DFT results

GGA-PBEsol gives TiMnCo₄Pb₂ (P4/nmm) a density of 11.24 g/cm³, a mean distance to the nearest neighbour of 2.611 Å, a lattice constant a of 4.287 Å, a lattice constant c of 12.10 Å and a mean distance from the Pb site to its first shell of neighbours of 2.732 Å. GGA-PBEsol gives PbGe₂Se₃ (P2₁/m) a density of 6.855 g/cm³, a mean distance to the nearest neighbour of 2.760 Å, a lattice constant a of 6.888 Å, a lattice constant b of 3.980 Å, a lattice constant c of 10.66 Å and a β of the conventional cell of 102.3 °. GGA-PBEsol predicts that Mn5Ga2Ge (I-4m2) (remark: not the ground state) has a density of 8.291 g/cm³, a mean distance to the nearest neighbour of 2.541 Å, a lattice constant a of 3.713 Å, a lattice constant c of 14.14 Å and a mean distance from the Ge site to its 12 nearest neighbours of 2.575 Å. r²SCAN predicts that AuCu5 (Pmmn) has a density of 11.33 g/cm³, a mean distance to the nearest neighbour of 2.543 Å, a lattice constant a of 3.655 Å, a lattice constant b of 7.857 Å, a lattice constant c of 5.254 Å and a mean distance from the Cu site to its 12 nearest neighbours of 2.606 Å. r2SCAN+rVV10 gives CdAt₂ (R-3m) a density of 7.619 g/cm³, a mean distance to the nearest neighbour of 3.085 Å, a lattice constant a of 4.353 Å, a lattice constant c of 42.42 Å and a mean distance from the Cd site to its 6 nearest neighbours of 3.085 Å. r²SCAN gives Ca₆STeSe₄ (C2/m) a density of 3.703 g/cm³, a mean distance to the nearest neighbour of 2.926 Å, a lattice constant a of 7.329 Å, a lattice constant b of 12.69 Å, a lattice constant c of 7.317 Å and a β of the conventional cell of 109.3 °. HSE06+D3 gives Li₂TiCl₆ (P-31m) a density of 2.313 g/cm³, a mean distance to the nearest neighbour of 2.380 Å, a lattice constant a of 6.183 Å, a lattice constant c of 5.952 Å and a mean distance from the Cl site to its 3 nearest neighbours of 2.464 Å. r²SCAN gives Pd₂CoSn₄ (C2/m) a density of 8.845 g/cm³, a mean distance to the nearest neighbour of 2.604 Å, a lattice constant a of 13.18 Å, a lattice constant b of 3.679 Å, a lattice constant c of 6.532 Å and a β of the conventional cell of 117.7 °.